DFT results

a single Co adatom on one layer of pseudomorphic Ni on Ru(0001) | transition-state theory on r2SCAN+rVV10 with PBEsol's prefactor (remark: not checked against measurements; it's partly embedded in the top layer; the added element's arrangement is assumed) | surface-diffusion hop rate per path, lowest-barrier direction, 25 °C: 1.6e+09 s⁻¹ | surface-diffusion hop rate per path, lowest-barrier direction, 100 °C: 8e+09 s⁻¹ | surface-diffusion hop rate per path, lowest-barrier direction, 250 °C: 5e+10 s⁻¹ | surface-diffusion hop rate per path, lowest-barrier direction, 400 °C: 1.4e+11 s⁻¹
single Ru adatom on a coherently strained Ni bilayer on a substrate of Cu(111) | transition-state theory on PBEsol (remark: not checked against measurements; the added element's arrangement is assumed) | surface-diffusion hop rate per path, lowest-barrier direction, 25 °C: 2.9e+10 s⁻¹ | surface-diffusion hop rate per path, lowest-barrier direction, 100 °C: 7.2e+10 s⁻¹
isolated B adatom on Mo(110) | transition-state theory on r2SCAN+rVV10 (remark: this method missed its lab check on barriers) | surface-diffusion hop rate per path, lowest-barrier direction, 25 °C: 3.3e-05 s⁻¹ | surface-diffusion hop rate per path, lowest-barrier direction, 100 °C: 0.10 s⁻¹ | surface-diffusion hop rate per path, lowest-barrier direction, 250 °C: 980 s⁻¹ | surface-diffusion hop rate per path, lowest-barrier direction, 400 °C: 160000 s⁻¹